Calculated properties

amorphous In-Ga-O with In:Ga = 1:1, Ga atom (bonded to 4 O; 2.40 Å from the defect) at interstitial H (charge -1; as a hydroxyl; nearest metals Ga at 2.4 Å, Ga at 2.6 Å, Ga at 2.6 Å, In at 2.7 Å and In at 3.4 Å); r2SCAN (remark: not checked against measurements; a learned potential made the glass; metals trap two of the electrons, and in HSE06 such forms are almost never as stable as charge +1; without the cell's charged background, about 0.2 eV higher per unit of positive charge; with the core hole its sign may differ); Ga 1s binding energy shift in the initial-state approximation, relative to the Ga mean in the pristine film: 0.15 eV; initial-state Ga 1s core-level shift (CLS) from the same atom's binding energy in the pristine structure: 0.13 eV
amorphous Ga-Zn-O with Ga:Zn = 5:1, Ga atom (bonded to 6 O; to 5 O without the defect; 3.95 Å from the defect) at interstitial H (charge -1; as a hydroxyl; nearest metals Ga at 2.5 Å, Ga at 2.5 Å, Ga at 2.5 Å, Zn at 2.6 Å and Ga at 3.2 Å); r2SCAN (remark: not checked against measurements; a learned potential made the glass; metals trap two of the electrons; without the cell's charged background, about 0.2 eV higher per unit of positive charge; with the core hole its sign may differ); Ga 1s binding energy shift in the initial-state approximation, relative to the Ga mean in the pristine film: -0.15 eV; initial-state Ga 1s core-level shift (CLS) from the same atom's binding energy in the pristine structure: -0.08 eV
amorphous indium gallium zinc oxide with an atomic ratio of In:Ga:Zn = 1:3:6, Ga atom (bonded to 4 O; 3.28 Å from the defect) at an O vacancy with one H 2.9 Å away (charge -1; as H on metal; the missing O was bonded to 1 Ga and 2 Zn; the metals nearest to the vacant site are Ga at 1.5 Å, Zn at 1.7 Å, Zn at 1.8 Å, Zn at 2.7 Å and Ga at 3.3 Å); r2SCAN (remark: not checked against measurements; a learned potential made the glass; metals trap two of the electrons, and in HSE06 such forms are almost never as stable as charge +1; without the cell's charged background, about 0.2 eV higher per unit of positive charge; with the core hole its sign may differ); Ga 1s binding energy shift in the initial-state approximation, relative to the Ga mean in the pristine film: 0.08 eV; initial-state Ga 1s core-level shift (CLS) from the same atom's binding energy in the pristine structure: 0.10 eV
amorphous In-Ga-O with In:Ga = 1:2, Ga atom (with a share of the trapped electrons; neighbours O at 1.84, 1.92 and 1.99 Å; nearest metal In at 2.58 Å; 4.33 Å from the defect) at interstitial H (charge -1; as a hydroxyl; nearest metals Ga at 2.4 Å, In at 2.7 Å, Ga at 2.8 Å, Ga at 3.1 Å and Ga at 3.2 Å); r2SCAN (remark: not checked against measurements; a learned potential made the glass; metals trap two of the electrons, and in HSE06 such forms are almost never as stable as charge +1; includes a lasting rearrangement of the glass; without the cell's charged background, about 0.2 eV higher per unit of positive charge; with the core hole its sign may differ); Ga 1s binding energy shift in the initial-state approximation, relative to the Ga mean in the pristine film: -0.28 eV; initial-state Ga 1s core-level shift (CLS) from the same atom's binding energy in the pristine structure: -0.57 eV
melt-quenched amorphous InGaZnO4 (quench rate 3 K/ps), Ga atom (bonded to 4 O and 1 H; to 4 O without the defect; 1.74 Å from the defect) at interstitial H (charge -1; as H on metal; nearest metals Zn at 1.6 Å, Ga at 1.7 Å, Zn at 3.0 Å, Ga at 3.2 Å and In at 3.3 Å); r2SCAN (remark: not checked against measurements; a learned potential made the glass; usually not the lowest form at this charge; without the cell's charged background, about 0.2 eV higher per unit of positive charge; with the core hole its sign may differ); Ga 1s binding energy shift in the initial-state approximation, relative to the Ga mean in the pristine film: -0.10 eV; initial-state Ga 1s core-level shift (CLS) from the same atom's binding energy in the pristine structure: -0.25 eV
amorphous indium gallium zinc oxide with an atomic ratio of In:Ga:Zn = 1:1:2, Ga atom (with a share of the trapped electrons; neighbours O at 1.87, 1.89 and 1.94 Å; nearest metal Zn at 2.34 Å; 2.52 Å from the defect) at interstitial H (charge -1; as a hydroxyl; nearest metals Ga at 2.3 Å, Zn at 2.5 Å, Ga at 2.5 Å, Ga at 2.8 Å and Zn at 3.0 Å); r2SCAN (remark: not checked against measurements; a learned potential made the glass; metals trap two of the electrons, and in HSE06 such forms are almost never as stable as charge +1; includes a lasting rearrangement of the glass; without the cell's charged background, about 0.2 eV higher per unit of positive charge; with the core hole its sign may differ); Ga 1s binding energy shift in the initial-state approximation, relative to the Ga mean in the pristine film: -0.23 eV; initial-state Ga 1s core-level shift (CLS) from the same atom's binding energy in the pristine structure: -0.26 eV
amorphous indium gallium zinc oxide with an atomic ratio of In:Ga:Zn = 2:3:1, Ga atom (bonded to 4 O; 3.84 Å from the defect) at an O vacancy with one H 3.4 Å away (charge -1; as H on metal; the missing O was bonded to 2 In, 1 Ga and 1 Zn; the metals nearest to the vacant site are In at 1.5 Å, In at 1.8 Å, In at 2.6 Å, In at 2.8 Å and Ga at 3.4 Å); r2SCAN (remark: not checked against measurements; a learned potential made the glass; metals trap two of the electrons, and in HSE06 such forms are almost never as stable as charge +1; without the cell's charged background, about 0.2 eV higher per unit of positive charge; with the core hole its sign may differ); Ga 1s binding energy shift in the initial-state approximation, relative to the Ga mean in the pristine film: 0.15 eV; initial-state Ga 1s core-level shift (CLS) from the same atom's binding energy in the pristine structure: 0.17 eV
amorphous In-Ga-O with In:Ga = 1:5, Ga atom (bonded to 4 O; 2.31 Å from the defect) at interstitial H (charge -1; as a hydroxyl; nearest metals Ga at 2.3 Å, Ga at 2.6 Å, In at 2.7 Å, Ga at 2.8 Å and Ga at 3.1 Å); r2SCAN (remark: not checked against measurements; a learned potential made the glass; metals trap two of the electrons, and in HSE06 such forms are almost never as stable as charge +1; without the cell's charged background, about 0.2 eV higher per unit of positive charge; with the core hole its sign may differ); Ga 1s binding energy shift in the initial-state approximation, relative to the Ga mean in the pristine film: 0.61 eV; initial-state Ga 1s core-level shift (CLS) from the same atom's binding energy in the pristine structure: 0.13 eV